Simulation summary

Q: What does MACE-MPA-0 (machine-learned potential) give for cubic IrGe (space group No. 198) (at the lattice parameters of CoGe)?
A: The softest optical mode frequency at q = 0 (negative if unstable) is 131.6 1/cm.

Q: What does DFT-PBEsol give for tetragonal Bi2O2Te (space group No. 139) (under biaxial strain of +1.6% in the (110) plane, other dimensions fixed)?
A: The softest optical mode frequency at q = 0 (negative if unstable) is 31.17 1/cm.

Q: What does DFT-HSE06 give for CaPdCu2 (space group R3m)?
A: The softest optical mode frequency at q = 0 (negative if unstable) is 79.47 1/cm.

Task: estimate the DFT-r2SCAN result for rhombohedral YCrO3 (space group No. 167) (remark: not the ground state).
Answer: softest optical mode frequency at q = 0 (negative if unstable) -92.57 1/cm

Task: estimate the HISS result for C40 TiSi2 (space group P6222).
Answer: softest optical mode frequency at q = 0 (negative if unstable) 153.8 1/cm

Task: estimate the DFT-PBEsol result for tetragonal HfS (space group No. 109) (at the lattice parameters of TiS).
Answer: softest optical mode frequency at q = 0 (negative if unstable) 154.1 1/cm

Task: estimate the DFT-r2SCAN result for tetragonal Hf2PdSb3 (space group No. 115).
Answer: softest optical mode frequency at q = 0 (negative if unstable) 52.97 1/cm

Task: estimate the DFT-PBEsol result for tetragonal TaPO5 (space group No. 129) (at the lattice parameters of TaSbO5).
Answer: softest optical mode frequency at q = 0 (negative if unstable) 78.80 1/cm, one-third of the trace of the high-frequency dielectric tensor 4.402, direction-averaged n(0) 2.098 and optical birefringence (extraordinary minus ordinary) 0.070